DFT results

compound; symmetry; system; functional; remark; result
fluorite-type platinum dialuminide; Fm-3m; Pt-site Sn, substitution level 1/16; DFT-LDA; -; density of states within about 0.4 eV of the Fermi energy 0.366 states/eV per atom
MoPt4Ni3; C2/m; Ni-site Au (next to 4 Mo and 8 Pt), substitution level 1/12; r²SCAN; -; "density of states within about 0.4 eV of the Fermi energy 1.000 states/eV per atom; spin polarization P close to the Fermi level -26.39 %; maximum local spin moment 1.076 Bohr magnetons"
BaPdInGa; R3m; (11-20) surface plane, slab thickness = 4.5 Å; r²SCAN; -; ionisation energy 3.3 eV
La3AuAg3; Imm2; -; r²SCAN; -; volume per atom 27 Å³/atom
Ta2RuNiSi2; R3m; (11-20) surface plane, slab thickness = 8.1 Å; HSE; -; computed bandgap energy 0.2 eV
dinickel boride (Ni2B); Pnma; -; r2SCAN+rVV10; -; density of states within about 0.4 eV of the Fermi energy 0.578 states/eV per atom
Mg3NiPd2Ga3; P-62m; -; r²SCAN; doubtful; density of states within about 0.4 eV of the Fermi energy 0.375 states/eV per atom
Pd14ZnAl; P4/mmm; Pd-site Pt (site 1 of 5), substitution level 1/28; r²SCAN; -; "unit-cell parameter a 5.520 Å; c 7.751 Å; mean distance between the dopant and its 12 nearest neighbours 2.781 Å; volume change per atom 0.050 %"
Ba3In2As2P2; Cm; -; HSE; -; computed bandgap energy 0.8 eV
Sc4Co; I4/m; (101) surface plane, slab thickness = 5.9 Å; GGA-PBEsol; -; density of states within about 0.2 eV of the Fermi energy 1.566 states/eV per atom
Au5Zn4Ge; P4/mmm; (110) surface plane, slab thickness = 4.5 Å; r²SCAN; -; surface formation energy 0.6 J/m²
La3ScN2O3; Cm; -; r²SCAN; doubtful; directionally averaged hole effective mass (harmonic mean) 2.084 m₀